{"compound": "tetragonal In2S2Te", "space_group": "I4_1md, #109", "system": "substitutional arsenic impurity at the sulfur site, 1-in-12 replacement", "method": "PBEsol", "remark": "doubtful", "total magnetic moment per cell [Bohr magnetons]": 0.327, "largest on-site spin moment [Bohr magnetons]": 0.062}
{"compound": "rhombohedral LaFeAl2O6", "space_group": "R3, #146", "system": "neutral missing aluminum atom (site 2 of 2), 40-atom simulation cell", "method": "r2SCAN+rVV10", "remark": "not the ground state", "total magnetic moment per cell [Bohr magnetons]": 17, "largest on-site spin moment [Bohr magnetons]": 4.011}
{"compound": "hexagonal Mg3BN3", "system": "substitutional palladium impurity at the boron site, 1-in-8 replacement", "method": "r2SCAN", "total magnetic moment per cell [Bohr magnetons]": 1, "largest on-site spin moment [Bohr magnetons]": 0.583}
{"compound": "CsRb2IrO4", "space_group": "I-4m2", "system": "neutral O vacancy, 32-atom cell", "method": "vdW-DF-C09", "remark": "doubtful: the moment doesn't fit the electron count, so bands are partly filled on this k-mesh", "total magnetic moment per cell [Bohr magnetons]": 7.785, "largest on-site spin moment [Bohr magnetons]": 1.152}
{"compound": "monoclinic Y3Ag4InS8", "space_group": "C2/m, #12", "system": "substitutional mercury impurity at the silver site (site 1 of 3), 1-in-8 replacement", "method": "r2SCAN", "remark": "doubtful: the moment doesn't fit the electron count, so bands are partly filled on this k-mesh", "total magnetic moment per cell [Bohr magnetons]": 0.556, "largest on-site spin moment [Bohr magnetons]": 0.097}
{"compound": "tetragonal MnAgIn2Te4", "space_group": "I-42m, #121", "system": "substitutional iron impurity at the manganese site, 1-in-4 replacement", "method": "HSE12s", "total magnetic moment per cell [Bohr magnetons]": 15.76, "largest on-site spin moment [Bohr magnetons]": 4.651}
{"compound": "monoclinic In5AlNP5", "space_group": "Cm, #8", "system": "neutral missing indium atom (site 1 of 5), 24-atom simulation cell", "method": "r2SCAN+D4", "remark": "doubtful: the moment doesn't fit the electron count, so bands are partly filled on this k-mesh", "total magnetic moment per cell [Bohr magnetons]": 2.444, "largest on-site spin moment [Bohr magnetons]": 0.678}
{"compound": "L12 AuCu3", "space_group": "Pm-3m", "system": "Co substituting for Au, 1 in 8", "method": "r2SCAN+rVV10", "remark": "doubtful", "total magnetic moment per cell [Bohr magnetons]": 1.974}